the gas-phase protolysis Ru(C2H5)Cp(CO)2 + HN(CH3)2 → Ru(N(CH3)2)Cp(CO)2 + C2H6 was studied in r2SCAN-D4//ωB97X-D3(BJ) (remark: the same calculation in ωB97M-V missed its lab check on activation energies), where its 298 K activation enthalpy for the singlet channel measured from the separated-reactant asymptote equals 193.1 kJ/mol.
Within RPBE//PBE0-D3(BJ), the gas-phase reaction Al(dmap)(CH3)2 → Al(CH3N(CH2)CH2CH(CH3)O)(CH3) + CH4 (dmap: 1-dimethylamino-2-propoxide) (remark: the same calculation in ωB97M-V missed its lab check on main-group barriers) is found to have an activation enthalpy ΔH‡ at 298 K, one step of 211.7 kJ/mol.
Within ωB97M-V//ωB97X-D3(BJ), the gas-phase protolysis Si(CH3)3(N(CH3)2) + CH3OH → Si(CH3)3(OCH3) + HN(CH3)2 (remark: this method missed its lab check on activation energies) is found to have a 298 K activation enthalpy for the singlet channel measured from the separated-reactant asymptote of 70.7 kJ/mol.
Within r2SCAN-D4//PBE0-D3(BJ), the gas-phase reaction GeMe3(OEt) → GeMe3(OH) + C2H4 (remark: not checked against measurements) is found to have a ΔH‡_298K for a single step of 247.9 kJ/mol.
the gas-phase reaction SiCl(CH3)3 + SiH(OSiH3)3 → SiH(CH3)3 + SiCl(OSiH3)3 (second reactant: a molecular model of a hydride; surface modeled: silica) was studied in r2SCAN-D4//ωB97X-D3(BJ) (remark: not checked against measurements), where its 298 K activation enthalpy for the singlet channel measured from the separated-reactant asymptote equals 160.2 kJ/mol.
the gas-phase ligand exchange MoOCl4 + SiH2I2 → MoOCl3I + SiH2ClI was studied in PW6B95-D3(BJ)//ωB97X-D3(BJ) (remark: not checked against measurements), where its 298 K activation enthalpy for the singlet channel measured from the separated-reactant asymptote equals 55.2 kJ/mol.
Within r2SCAN-D4//ωB97X-D3(BJ), the gas-phase silylation Cu(iPr-amd) + Si2H6 → Cu(SiH3) + SiH3N(C(CH3)(NCH(CH3)2))(CH(CH3)2) (iPr-amd: N,N'-diisopropylacetamidinate) (remark: not checked against measurements; the saddle lies below the separated products) is found to have a 298 K activation enthalpy for the singlet channel measured from the separated-reactant asymptote of -78.3 kJ/mol.
the gas-phase reaction Sr(C5Me5)2 + HF → Sr(C5Me5)F + C5Me5H was studied in r2SCAN-D4//PBE0-D3(BJ) (remark: not checked against measurements; the saddle lies below the separated products; the reactants first form a complex; the barrier from the reactants' complex may be much higher), where its ΔH^‡ at 298 K for one step, referenced to isolated reactants equals -70.7 kJ/mol.
the gas-phase ligand exchange AlF3 + SiH2I2 → AlF2I + SiH2FI was studied in r2SCAN-D4//ωB97X-D3(BJ) (remark: not checked against measurements), where its 298 K activation enthalpy for the singlet channel measured from the separated-reactant asymptote equals -13.5 kJ/mol.
SiHCl3 + CH3OH → SiHCl2OCH3 + HCl (gas-phase protonolysis) was studied in ωB97M-V//ωB97X-D3(BJ) (remark: this method missed its lab check on activation energies), where its 298 K activation enthalpy for the singlet channel measured from the separated-reactant asymptote equals 46.3 kJ/mol.
Within CCSD(T)//ωB97X-D3(BJ), the gas-phase silylation SiH2I2 + SiH4 → SiH3SiHI2 + H2 (remark: not checked against measurements; its basis overbinds saddles with such heavy atoms, so the barrier is probably too low) is found to have a 298 K activation enthalpy for the singlet channel measured from the separated-reactant asymptote of 276.2 kJ/mol.
the gas-phase reaction BCl2(StBu) → BCl2(SH) + Me2C=CH2 was studied in r2SCAN-D4//PBE0-D3(BJ) (remark: not checked against measurements), where its ΔH‡_298K for a single step equals 182.5 kJ/mol.
the gas-phase oxidative addition Ir(C2H4)(acac) + NH3 → IrH(C2H4)(acac)(NH2) (acac: acetylacetonate) was studied in PBE0-D3(BJ)//ωB97X-D3(BJ) (remark: the same calculation in ωB97M-V missed its lab check on activation energies), where its 298 K activation enthalpy for the singlet channel measured from the separated-reactant asymptote equals -64.3 kJ/mol.
the gas-phase reaction InH2(OH) → InH + H2O was studied in r2SCAN-D4//PBE0-D3(BJ) (remark: not checked against measurements), where its ΔH‡_298K for a single step equals 170.8 kJ/mol.
Within PW6B95-D3(BJ)//ωB97X-D3(BJ), the vapor-phase abstraction reaction of MoCl4 with hydrogen atoms producing MoCl3 and HCl (remark: the same calculation in ωB97M-V missed its lab check on activation energies) is found to have an enthalpy of activation at 298 K relative to the separated reactants on the quartet path of -10.1 kJ/mol.
the gas-phase reaction Mo(CO)5 + SiH3NHSiH3 → MoH(N(SiH3)2)(CO)5 (second reactant: a molecular model of an imide bridge; surface modeled: silicon nitride) was studied in ωB97M-V//ωB97X-D3(BJ) (remark: not checked against measurements), where its 298 K activation enthalpy for the singlet channel measured from the separated-reactant asymptote equals 75.5 kJ/mol.
Within ωB97M(2)//PBE0-D3(BJ), the gas-phase reaction GeH4 → GeH2 + H2 (remark: the same calculation in ωB97M-V missed its lab check) is found to have a ΔH‡_298K for a single step of 216.4 kJ/mol.
the gas-phase protolysis Pt(acac)2 + HCl → Pt(acac)Cl + Hacac (Hacac: acetylacetone (enol), acac: acetylacetonate) was studied in ωB97M-V//ωB97X-D3(BJ) (remark: this method missed its lab check on activation energies; the saddle lies below the separated products), where its 298 K activation enthalpy for the singlet channel measured from the separated-reactant asymptote equals 104.5 kJ/mol.
the gas-phase reaction Si(CH3)3(OCH3) + Si(OOH)(OSiH3)3 → Si(CH3)3(OOSi(OSiH3)3) + CH3OH (second reactant: a molecular model of a hydroperoxide; surface modeled: silica) was studied in PW6B95-D3(BJ)//ωB97X-D3(BJ) (remark: not checked against measurements), where its 298 K activation enthalpy for the singlet channel measured from the separated-reactant asymptote equals 77.7 kJ/mol.
the gas-phase reaction CoCp(CO)2 + H2O → Co(OH)(CO)2 + CpH was studied in PBE0-D3(BJ) (remark: not checked against measurements; the products need a change of spin; the barrier from the reactants' complex may be much higher), where its ΔH^‡ at 298 K for one step, referenced to isolated reactants equals 153.4 kJ/mol and its activation entropy ΔS‡ at 298 K and 1 bar, elementary step, referenced to the isolated reactants equals -144 J/(mol K).
the gas-phase protolysis BBr3 + HCOOH → BBr2OCHO + HBr was studied in r2SCAN-D4//ωB97X-D3(BJ) (remark: the same calculation in ωB97M-V missed its lab check on activation energies; the saddle lies below the separated products), where its 298 K activation enthalpy for the singlet channel measured from the separated-reactant asymptote equals -25.3 kJ/mol.
Within ωB97M-V, the gas-phase reaction Al(acac)3 + H2O → Al(OH)(acac)2 + Hacac (acac: acetylacetonato) (remark: not checked against measurements; the barrier from the reactants' complex may be much higher) is found to have a ΔH^‡ at 298 K for one step, referenced to isolated reactants of 84.5 kJ/mol, a one-step Gibbs free energy barrier at 298 K and 1 bar relative to the separated reactants of 128 kJ/mol, a one-step Gibbs free energy barrier at 500 K and 1 bar relative to the separated reactants of 158 kJ/mol, a one-step Gibbs free energy barrier at 700 K and 1 bar relative to the separated reactants of 189 kJ/mol and an activation entropy ΔS‡ at 298 K and 1 bar, elementary step, referenced to the isolated reactants of -144 J/(mol K).
Within PBE0-D3(BJ), the gas-phase reaction B(OiPr)3 + HF → BF(OiPr)2 + iPrOH (remark: not checked against measurements; the barrier from the reactants' complex may be much higher) is found to have a ΔH^‡ at 298 K for one step, referenced to isolated reactants of 62.5 kJ/mol and an activation entropy ΔS‡ at 298 K and 1 bar, elementary step, referenced to the isolated reactants of -142 J/(mol K).
the gas-phase reaction Al(CH3CH(CH2)CH3)2(MeCp) → AlH(CH3CH(CH2)CH3)(MeCp) + CH3C(CH2)CH3 was studied in RPBE//PBE0-D3(BJ) (remark: the same calculation in ωB97M-V missed its lab check on main-group barriers), where its activation enthalpy ΔH‡ at 298 K, one step equals 117.6 kJ/mol.
the gas-phase reaction MgCp2 + H2O → MgCp(OH) + CpH was studied in PBE0-D3(BJ) (remark: not checked against measurements; the saddle lies below the separated products; the barrier from the reactants' complex may be much higher), where its ΔH^‡ at 298 K for one step, referenced to isolated reactants equals 18.7 kJ/mol and its activation entropy ΔS‡ at 298 K and 1 bar, elementary step, referenced to the isolated reactants equals -129 J/(mol K).
Within PBE0-D3(BJ), the gas-phase reaction Si(NHEt)(NMe2)3 → SiH(NMe2)3 + HN=CHMe (remark: not checked against measurements) is found to have a ΔH‡_298K for a single step of 308.8 kJ/mol and a Δ‡S (one step, 298 K, 1 bar) of -14 J/(mol K).
the gas-phase reaction Ta(NEtMe)5 → Ta(NHMe)(NEtMe)4 + C2H4 was studied in ωB97M(2)//PBE0-D3(BJ) (remark: not checked against measurements), where its ΔH‡_298K for a single step equals 268.0 kJ/mol.
Within RPBE//PBE0-D3(BJ), the gas-phase reaction CoCp2 → Co + [CH]1[CH][CH][CH]([CH]2[CH][CH][CH][CH]2)[CH]1 (remark: the same calculation in ωB97M-V missed its lab check on main-group barriers; the saddle lies below the separated products; a ground state's spin is unsure; a bond opens before this saddle, over an unknown barrier; the products need a change of spin) is found to have an activation enthalpy ΔH‡ at 298 K, one step of 256.5 kJ/mol.
Within CCSD(T)//ωB97X-D3(BJ), the gas-phase oxidative addition Pt(CH3)2 + H2O → PtH(CH3)2(OH) (remark: the same calculation in ωB97M-V missed its lab check on activation energies; its basis overbinds saddles with such heavy atoms, so the barrier is probably too low) is found to have a 298 K activation enthalpy for the singlet channel measured from the separated-reactant asymptote of 67.7 kJ/mol.
the gas-phase reaction Co(acac)(CO)2 + H2 → CoH(CO)2 + Hacac (acac: acetylacetonato) was studied in ωB97M(2)//PBE0-D3(BJ) (remark: not checked against measurements; the saddle lies below the separated products; a ground state's spin is unsure; oxidative addition wasn't searched), where its ΔH^‡ at 298 K for one step, referenced to isolated reactants equals 98.1 kJ/mol.
Within r2SCAN-D4//ωB97X-D3(BJ), the gas-phase reaction SiCl(CH3)3 + SiH3NHSiH3 → Si(CH3)3(N(SiH3)2) + HCl (second reactant: a molecular model of an imide bridge; surface modeled: silicon nitride) (remark: not checked against measurements) is found to have a 298 K activation enthalpy for the singlet channel measured from the separated-reactant asymptote of 119.9 kJ/mol.
the gas-phase reaction In(NEt2)3 + NH3 → In(NH2)(NEt2)2 + HNEt2 was studied in ωB97M-V//PBE0-D3(BJ) (remark: not checked against measurements; the saddle lies below the separated products; the reactants first form a complex; the barrier from the reactants' complex may be much higher), where its ΔH^‡ at 298 K for one step, referenced to isolated reactants equals -26.3 kJ/mol, its one-step Gibbs free energy barrier at 298 K and 1 bar relative to the separated reactants equals 26 kJ/mol, its one-step Gibbs free energy barrier at 500 K and 1 bar relative to the separated reactants equals 60 kJ/mol and its one-step Gibbs free energy barrier at 700 K and 1 bar relative to the separated reactants equals 93 kJ/mol.